Simulation summary

r2SCAN + harmonic transition-state theory predicts that a threefold-coordinated As with a dangling bond, bonded to one As, one Ga and one In, near the interface of Al2O3 on the As-terminated In0.5Ga0.5As(001) surface (1.4 Å into the In0.5Ga0.5As from interface 2, the lower As-terminated (001) face of In0.5Ga0.5As against Al2O3, total charge 0, reaction: As-H → H in one of that atom's back bonds) (remark: one path at one site in one model; the bonds that change differ from those named; only H's modes are counted; no tunnelling; not checked against measurements) has a kH/kD for the reverse reaction at 125 °C of 2.2 and a kH/kD for the reverse reaction at 400 °C of 1.7.
r2SCAN + harmonic transition-state theory gives the near-interface indium dangling bond (backed by two phosphorus atoms and one oxygen atom) in a stack of Al2O3 on indium-terminated InP(001) (0.4 Å into the InP from interface 2, the lower cation-terminated (001) face of InP against Al2O3, total charge 0, reaction: In• + NH3 → In-NH2 + H) (remark: one path at one site in one model; the released atom ends up bonded, not free; only H's modes are counted, with one too many at the saddle; no tunnelling; not checked against measurements) a kH/kD for the reverse reaction at 125 °C of 1.3 and a kH/kD for the reverse reaction at 400 °C of 1.1.